[optB88-vdW//rev-vdW-DF2] reaction Ir(CH2CHCH2)3* + O* → Ir(CH2CHCH2)2* + CH2CH(CH2)O* on the Ir(100) surface (remark: this method puts whole depositions too far uphill): reaction energy (each species adsorbed separately) = -3.81 eV
[harmonic transition-state theory on optB88-vdW//rev-vdW-DF2] Si2Cl6* → 2SiCl3* step on Si-terminated TaSi2(10-12) + 7.9 Cl/nm², slab area 1.53 × 10⁻¹⁴ cm² per cell (remark: the same calculation in rev-vdW-DF2 missed its lab check on clean surfaces' barriers; the barrier may be too high, as the path starts above the reactants' lowest state; the surface itself rearranges; counts from the reactant's rearranged layer; the top may be too high, as its layer is in a higher form than the reactant's; may include a further rebuilding of the surface; DFT didn't follow the whole path; may be too fast, as any rise to the separated fragments isn't counted): log10 of the reaction probability per collision from the gas (300 °C, if the layer doesn't block it) = -23.9